DFT results

When an Al atom (bonded to 4 O at 1.78 to 1.80 Å; 3.2 Å into the amorphous Al2O3 from the electrode's outer plane) in a stack of amorphous Al₂O₃ film with TiN(001) top and bottom electrodes and 5.2 × 10¹⁴ cm⁻² of extra oxygen is calculated with PBEsol ΔSCF on r2SCAN geometries (remark: atoms' shifts narrowly missed their lab check; one small model of the interface; the stack has a lower, rebuilt form; the oxide's binding energies are probably too high), the XPS binding energy of Al 2p with respect to the Fermi level, calibrated to a single experimental line is 74.18 eV. When an Al atom (bonded to 3 O at 1.75 to 1.80 Å and 2 Pt at 2.55 to 2.73 Å; 2.2 Å into the amorphous Al2O3 from the electrode's outer plane) in a stack of amorphous Al2O3 between Pt(111) electrodes is calculated with PBEsol ΔSCF on r2SCAN geometries (remark: atoms' shifts narrowly missed their lab check; one small model of the interface; the oxide's binding energies are probably too high), the XPS binding energy of Al 2p with respect to the Fermi level, calibrated to a single experimental line is 73.40 eV. When an Al atom (bonded to 5 O at 1.74 to 2.14 Å; 5.4 Å into the amorphous Al2O3 from the electrode's outer plane) in a stack of amorphous Al₂O₃ film with TaN(001) top and bottom electrodes and 4.8 × 10¹⁴ cm⁻² of extra oxygen is calculated with PBEsol ΔSCF on r2SCAN geometries (remark: atoms' shifts narrowly missed their lab check; one small model of the interface; the stack has a lower, rebuilt form; the oxide's binding energies are probably too high), the XPS binding energy of Al 2p with respect to the Fermi level, calibrated to a single experimental line is 75.91 eV. We ran r2SCAN ΔSCF on an Al atom (bonded to 4 O at 1.74 to 1.90 Å and 1 Ru at 3.08 Å; 2.4 Å into the amorphous Al2O3 from the electrode's outer plane) in a stack of Ru(0001)/amorphous Al₂O₃/Ru(0001) stack (remark: atoms' shifts narrowly missed their lab check; one small model of the interface; the stack has a lower, rebuilt form; the oxide's binding energies are probably too high) and found that its XPS binding energy of Al 2p with respect to the Fermi level, calibrated to a single experimental line is 74.02 eV. When the mean line of the regular Al atoms inside the electrode in a stack of non-crystalline HfO₂ confined between the (001) faces of two Ti₃AlC electrodes is calculated with r2SCAN ΔSCF (remark: one small model of the interface), the XPS binding energy of Al 2p with respect to the Fermi level, calibrated to a single experimental line is 72.15 eV. We ran PBEsol ΔSCF on HSE06 geometries on the mean line of the regular Al atoms inside the amorphous Al2O3 in a stack of bilayer of a-Al₂O₃ on top of a-InGaZn₄O₇ (remark: one small model of the interface) and found that its Al 2p core-level binding energy referenced to the a-InGaZn₄O₇ VBM (calibrated against one experimental line) is 73.05 eV. We ran r2SCAN ΔSCF on an added Al atom (bonded to 5 O at 1.84 to 1.92 Å; 2.6 Å into the amorphous HfO2 from the electrode's outer plane) at Al on N's site (2.6 Å into the amorphous HfO2 from the electrode's outer plane) in a stack of non-crystalline HfO₂ confined between the (001) faces of two TiN electrodes (remark: atoms' shifts narrowly missed their lab check; one small model of the interface; the stack has a lower, rebuilt form; includes a wider rearrangement of the stack; atoms move off their sites; the oxide's binding energies are probably too high) and found that its XPS binding energy of Al 2p with respect to the Fermi level, calibrated to a single experimental line is 75.48 eV. We ran r2SCAN ΔSCF on an Al atom (bonded to 6 O at 1.82 to 2.19 Å; 3.3 Å into the amorphous Al2O3 from the electrode's outer plane) in a stack of amorphous Al2O3 between W(110) electrodes (remark: atoms' shifts narrowly missed their lab check; one small model of the interface; the stack has a lower, rebuilt form; the oxide's binding energies are probably too high) and found that its XPS binding energy of Al 2p with respect to the Fermi level, calibrated to a single experimental line is 75.42 eV.